Task: estimate the r2SCAN ΔSCF result for a Ga atom (with a share of the trapped electrons; neighbours O at 1.90, 1.97 and 1.97 Å; nearest metal In at 3.06 Å; 1.5 Å from the defect) at an O vacancy (charge 0; the missing O was bonded to 2 In and 1 Ga; nearest metals Ga at 1.5 Å, In at 1.9 Å, In at 2.4 Å, In at 3.2 Å and Ga at 3.3 Å) in amorphous ternary oxide containing indium and gallium in a mole ratio of 2 to 1 (remark: not checked against measurements; a learned potential made the glass).
Answer: Ga 2p core-level binding energy shift relative to the Ga average in the defect-free film -0.37 eV

Q: What does r2SCAN give for Li on Al's site next to Si on Al's site in wurtzite AlN (space group P63mc) (charge -1, C1 symmetry, local vibrational mode: the only one, mainly a stretch of N-Si) (remark: may lie within the host's longitudinal optical band)?
A: The wave number within the harmonic approximation is 931 cm⁻¹, the harmonic frequency with the defect's ²⁸Si replaced by ³⁰Si is 925 cm⁻¹ and the mode wavenumber in the harmonic approximation (one N 1.71 Å from the defect's Si labelled as ¹⁵N rather than ¹⁴N) is 913 cm⁻¹.

Task: estimate the r2SCAN+rVV10 result for a surface Ti atom (bonded to 9 Ti, and to Cl and W of the adsorbate; 0.1 Å above the adsorbate-free surface's top heavy atom; one of 2 alike) beside the adsorbed product of the step WCl5 → WCl4* + Cl* on clean Ti(0001) surface (surface coverage 0.84 nm⁻²) (remark: the product may have lower forms).
Answer: length of the shortest titanium–titanium bond 2.68 Å, upper end of the Ti–Ti bond-length range 3.04 Å, Ti(surface)-Cl(adsorbate) bond distance 2.45 Å and Ti(surface)-W(adsorbate) bond distance 3.24 Å

Q: What does ωB97M-V//r2SCAN+rVV10 give for a neutral B atom on Ga's site in clean GaAs(111)B-2×2 (1.66 nm² cell) (remark: r2SCAN+rVV10 missed its lab check)?
A: The 6th-to-2nd-layer segregation energy, negative when segregation is favoured is -0.56 eV and the E_seg(6→4), negative = favourable is 0.14 eV.

Task: estimate the r2SCAN on r2SCAN+rVV10 geometries result for a surface O atom (bonded to H and Hf, and to Ga of the adsorbate; donating an H bond to O; level with the adsorbate-free surface's top heavy atom) beside intact adsorbed GaCl3 on hydroxylated monoclinic HfO2(-111), with 2.3 terminal OH and 2.3 bridging OH per nm² (coverage 0.76 per nm²).
Answer: ground-state QTAIM charge of O -1.33 e and final-state Bader charge of O, including the core-hole charge -0.86 e

Q: What does PBEsol give for hydrogen diffusion along the Σ5 (310)[001] symmetric tilt grain boundary in fcc iridium (remark: the same calculation in r2SCAN missed its lab check)?
A: The energy of substitutional H relative to the lowest-energy H configuration there is 1.21 eV and the ΔE(H_i) relative to the most stable H state there is 0.00 eV.

Q: What does PBEsol on r2SCAN geometries give for Ga on Ta's site in amorphous Ta50N32O18 (mean over sites) (remark: not checked against measurements; a learned potential made the glass; other atoms move most in some hops; some hops don't start from their lowest state; some hops end in hardly any well; sites were chosen for an easy hop of the host's atom)?
A: The jump barrier into an adjacent tantalum vacancy is 0.70 eV.

Q: What does ωB97M-V/C-PCM//B3LYP-D4 give for the cleavage of the Zr–O bond by HF in water for the Zr(OH)3-OZr(OH)3 cluster model of ZrO2 (etchant at 1 mol/L, no additional explicit waters, path with prior binding of the new group to the metal) (remark: this method missed its lab check; the metal has fewer neighbors than in many solids, so may react far more easily than its film; the metal may hold too few waters; ωB97M-V's barriers on metals are below measured ones; forms with a further bridge, which can be much lower, were left out)?
A: The ΔG‡ at 25 °C (maximum rise in G from the reactants or any prior minimum) is 78.2 kJ/mol and the decadic logarithm of the Eyring–Polanyi rate per bond in s⁻¹ at 25 °C with etchant at 1 mol dm⁻³ is -0.9.

Q: What does HSE06 ΔSCF on r2SCAN geometries give for silicon at the zirconium position complexed with tantalum at the zirconium position in monoclinic zirconium dioxide (space group P21/c) (charge +1, atom: Si with 4 O at 1.64 to 1.71 Å, part of the defect) (remark: such values missed their lab check; the frozen core may make Si's shifts 10 to 20% too large)?
A: The ΔEB(Si 2p) relative to Si_Zr (q = 0) is 0.01 eV.

Q: What does PBEsol give for a kink in a ledge lying along [1-10] on the (110) surface plane of rhodium metal (Rh) (space group Fm-3m) (for the rhodium atom having 6 neighbors in a 3.20 Å radius, on the unreconstructed high-index (15 17 -3) face with one kink every 8.0 Å and 10.1 Å wide terraces)?
A: The outward relaxation perpendicular to the vicinal surface relative to the bulk-terminated position is -0.16 Å, the mean bond strain with respect to the bulk crystal is -2.9 % and the centroid of the occupied d-projected DOS with respect to EF is -2.22 eV.

Q: What does r2SCAN + Kubo-Greenwood on PBEsol geometries give for titanium atoms randomly occupying tungsten lattice sites in tungsten (W) (space group Im-3m) (c = 6.0/100 per lattice site, no phonons, direction-averaged) (remark: the extrapolation to zero broadening is over 20% unsure; spin-orbit coupling, which is left out, would probably raise it)?
A: The residual resistivity ρ0 is 7.2 μΩ-cm and the specific residual resistivity of the defects ρ0/c is 1.2 μΩ cm per % of sites.

Task: estimate the PW6B95-D3(BJ)//ωB97X-D3(BJ) result for an intermediate of the gas-phase insertion YCl3 + SiF2 → Y(SiClF2)Cl2 (singlet, with both the old and the new bonds, off the path) (remark: not checked against measurements).
Answer: enthalpy relative to the separated reactants at 298 K -118.5 kJ/mol

Task: estimate the DD-RSH-CAM result for germanium at the aluminum position in ordered In0.25Al0.75P (space group P-43m) (ordered alloy) (remark: a lower state may be missing; this method missed its lab check on levels).
Answer: emission FWHM at room temperature for hole capture in charge state 0 0.27 eV

Task: estimate the HISS result for an O dangling bond (backed by two Al) with F in place of the O near the interface of amorphous Al2O3 on monolayer WSe2 (d_int = 1.3 Å (in a-Al2O3, from interface #1)) (remark: one site in one model; the defect moves or rebonds away from this site; not checked against measurements).
Answer: passivation reaction energy (negative if exothermic) exchanging atoms with F2 molecules and O2 molecules (Fermi level at mid-gap of monolayer WSe2) -1.02 eV

Task: estimate the LDA on r2SCAN+rVV10 geometries result for a free-standing (100) film of 6 cation layers cut from polar orthorhombic (Pca21) Hf0.5Zr0.5O2 (polar axis c, Hf and Zr in alternate planes, with 2 H2O taken up on each face per 26 Å² cell) (remark: not checked against measurements).
Answer: E_rel w.r.t. monoclinic P21/c bulk and H2O(g) at 0 K -83.1 meV per cation

Q: What does harmonic transition-state theory on optB88-vdW//rev-vdW-DF2 give for the reaction CH3CH2I* → CH3CHI* + H* on Ru(0001) precovered with 9.8 O per nm² (1.02 nm² cell) (remark: the same calculation in rev-vdW-DF2 missed its lab check on clean surfaces' barriers; the layer rearranges into a higher form than its reference, and a lower one may exist)?
A: The log10 of the forward rate coefficient in s⁻¹ at 200 °C is -2.1, the log10 of the forward rate coefficient in s⁻¹ at 300 °C is 0.4, the log10 of the forward rate coefficient in s⁻¹ at 400 °C is 2.1 and the log10(k_rev/s⁻¹) at 300 °C, per site at unit coverages is 6.6.

Task: estimate the HSE06 result for a V_O–2H complex near the interface of the HfO2/SiO2 stack with Si0.75Ge0.25(001) strained to Si (in amorphous SiO2, 1.3 Å from interface 1, where SiO2 meets the top (001) surface of Si0.75Ge0.25) (remark: one site in one model; not checked against measurements).
Answer: binding energy (positive if bound) relative to 2 separate atoms of interstitial H 1.2 Å into the amorphous SiO2 (Fermi level at the VBM of Si0.75Ge0.25) 2.21 eV, binding energy (positive if bound) relative to 2 separate atoms of interstitial H 1.2 Å into the amorphous SiO2 (Fermi level at mid-gap of Si0.75Ge0.25) 1.30 eV and binding energy (positive if bound) relative to 2 separate atoms of interstitial H 1.2 Å into the amorphous SiO2 (Fermi level at the CBM of Si0.75Ge0.25) 0.38 eV

Q: What does r2SCAN+rVV10 give for the reaction SiH3(NiPr2) → SiH3* + NiPr2* (dissociative adsorption) on bare GaAs film surface, (110) orientation (cell cross-section 1.35 nm² parallel to the surface)?
A: The q_Bader of the reacting Ga atom at the TS is 0.93 e, the q_Bader of the reacting As atom at the TS is -0.87 e, the q_Bader of the reacting Si atom at the TS is 2.60 e and the q_Bader of the reacting N atom at the TS is -1.26 e.

Q: What does binary-encounter-Bethe (BEB) theory on G0W0 levels//ωB97X-D3(BJ) give for gaseous SiI(NMe2) (name: (dimethylamido)iodosilicon) (remark: this method missed its lab check)?
A: The maximum total ionisation cross section by electron impact is 17.6 Å².

Q: What does r2SCAN+rVV10 give for an unsupported 7-cation-layer slab model of the (0001) surface of α-Al2O3 (corundum, R-3c) (indexing cell 4.8 × 4.8 × 13.0 Å, 2×2 surface supercell, bare faces, 1 Ga-for-Al substitution per 78 Å² cell, centrally placed dopants) (remark: not checked against measurements; the k-mesh can miss a band edge)?
A: The ionization energy of the surface with the higher vacuum level is 6.67 eV, the ionisation potential referenced to the lower of the two faces' vacuum levels is 6.59 eV, the EEA on the high-vacuum-level side of the film is 1.31 eV, the electron affinity of the surface with the lower vacuum level is 1.23 eV and the calculated VBM–CBM gap (counting any surface states) is 5.36 eV.

Task: estimate the HSE06 result for interstitial Si in 3C-SiC (space group F-43m) (3C polytype, charge +2, spin 1, about C3v symmetry, nucleus: Si with 4 C at 1.83 Å and 6 Si at 2.38 to 2.40 Å, part of the defect and with the most spin) (remark: the ground state is unsure; the cell is far too small for this state).
Answer: net unpaired spin inside the atomic Voronoi polyhedron 0.059 electrons, PAW-sphere s spin population of the atom 0.001 electrons, spin-up minus spin-down p occupation in the atom's PAW sphere 0.012 electrons and d-orbital spin population in the atom's PAW sphere 0.013 electrons

Q: What does r2SCAN+rVV10 give for one Kr atom in amorphous HfAl2O5 (remark: not checked against measurements; a learned potential made the glass; in some cells one of the path's saddles is unconfirmed, so the barrier may be too low, or a lower path may be missing)?
A: The permeation energy barrier ΔE_perm (top of the easiest pathway through the glass, with the free gas as zero), median value for 5 cells is 6.60 eV and the ZPE-corrected permeation barrier (highest point on the lowest-barrier path through the glass, relative to the free gas, median of 5 cells) is 6.62 eV.

Q: What does ωB97M-V//ωB97X-D3(BJ) give for an intermediate of the gas-phase ligand exchange Zr(N(CH3)2)4 + AlH3 → ZrH(N(CH3)2)3 + AlH2(N(CH3)2) (in the singlet state, with the new bonds and those yet to be cleaved) (remark: not checked against measurements)?
A: The enthalpy relative to the separated reactants at 298 K is -166.7 kJ/mol.

Q: What does HSE06 give for tantalum at the aluminum position in ordered Ga0.75Al0.25P (space group P-43m) (ordered alloy) (remark: spin-orbit coupling matters here, and is left out; less sure for a partly filled d or f shell)?
A: The (+1/+2) double donor level above the valence band is 0.41 eV, the (+1/+2) double donor level below the conduction band is 1.88 eV, the (0/+1) donor level above the valence band is 0.96 eV and the (0/+1) donor level below the conduction band is 1.33 eV.

Q: What does HSE06 on r2SCAN+rVV10 geometries give for the SnSe2/Al2Se3 heterobilayer with polar α-In2Se3-type Al2Se3 ((1×1)/(1×1) heterostructure, polar layer lattice-matched by strain and polarized away from the SnSe2 on its six-coordinate side) (remark: not checked against measurements)?
A: The calculated VBM–CBM gap is 1.48 eV.

Q: What does RPBE give for an ordered alloy with Si on 1 of 16 Mo sites in Mo (space group Im-3m) (neutral Mo15Si cell of symmetry Pm-3m)?
A: The average cell edge a reduced to the host unit cell is 3.162 Å.

Task: estimate the r2SCAN result for the recoil ejection of GaCl from the surface of rearranged form of bare β-Ga2O3(010), then modified (O replaced by 2 Cl: 0.7 per nm²) (kick along the outward normal to the entire GaCl group with the ligands it shares with neighbours, 3 Ga–O and 1 Cl–Ga surface bonds, Ga 0.93 Å beneath the top atom, cell area 1.37 nm², 0 K).
Answer: mean length of its Ga–O bonds with the surface prior to the kick 1.85 Å, interatomic distance in the Cl–Ga bond to the surface before momentum transfer 2.49 Å, Ga-Cl interatomic distance within the group, before the kick 2.26 Å, sum of Bader charges over the group's atoms prior to recoil 1.22 e, q(Ga) of the kicked atom (Bader partitioning, before recoil) 1.78 e and average QTAIM charge of the Ga atoms directly bonded to it before the impulse 1.90 e

Q: What does LAK on r2SCAN geometries give for heavily doped InSb (F-43m) with 3.12% substitution of Sb by O ([O] = 4.5×10²⁰ cm⁻³) (neutral dopants in a periodic supercell, lattice constants fixed at the undoped r2SCAN+rVV10 values, without SOC) (remark: not checked against measurements; its carriers are neither clearly free nor bound)?
A: The shift of the valence band maximum on doping, referenced to the host atomic cores is -0.068 eV, the unfolded spectral weight of the valence band maximum is 88 % and the oxygen character of the valence band edge is 0.9 %.

Q: What does ωB97M-V//ωB97X-D3(BJ) give for the gas-phase ligand exchange SiH2I2 + SnCl4 → SiHClI2 + SnHCl3 (remark: not checked against measurements)?
A: The ΔH of reaction at 298 K is -21.1 kJ/mol, the free enthalpy of reaction ΔrG at 100 °C and 1 bar is -27.4 kJ/mol, the free enthalpy of reaction ΔrG at 200 °C and 1 bar is -29.3 kJ/mol, the free enthalpy of reaction ΔrG at 300 °C and 1 bar is -31.3 kJ/mol and the free enthalpy of reaction ΔrG at 400 °C and 1 bar is -33.4 kJ/mol.

Task: estimate the PBEsol + harmonic transition-state theory on rescaled r2SCAN geometries and vibrations result for I migration by the interstitial mechanism in PtAl2 (space group Fm-3m) (at rest I takes a site of Pt and pushes that atom out, under 1 bar of I2, as if the solution stayed dilute and no compound formed) (remark: not checked against measurements; the lowest interstitial has a host atom off its site, which may take a high barrier to reach; in the undisturbed crystal it would dissolve less, bind to vacancies much more strongly and perhaps move faster).
Answer: base-10 logarithm of the permeability in atoms per meter per second at 100 °C -38.8, base-10 logarithm of the permeability in atoms per meter per second at 400 °C -13.3 and base-10 logarithm of the permeability in atoms per meter per second at 800 °C -1.5

Q: What does r2SCAN+rVV10 on rev-vdW-DF2 geometries give for an ordered monolayer of the phosphonic acid C4H11O3P (R-PO(OH)2 → RPO3H* + H*, R = butyl, H* on a surface anion) on bare tetragonal SrTiO3(001), SrO-ended (4.95 molecules per nm², 3 per cell) (remark: not checked against measurements)?
A: The energy change per molecule on reaction of the gas with the uncoated surface (negative if energy is released) is -3.17 eV.

Task: estimate the G0W0@ωB97X-D3(BJ)//ωB97X-D3(BJ) result for gaseous RuF(CO) (name: carbonylfluororuthenium) (remark: not checked against measurements).
Answer: ionisation energy of occupied level 7, counted from the highest, degenerate levels grouped 16.5 eV, ionisation energy of occupied level 8, counted from the highest, degenerate levels grouped 16.7 eV, ionisation energy of occupied level 9, counted from the highest, degenerate levels grouped 19.6 eV, ionisation energy of occupied level 10, counted from the highest, degenerate levels grouped 33.3 eV and ionisation energy of occupied level 11, counted from the highest, degenerate levels grouped 35.4 eV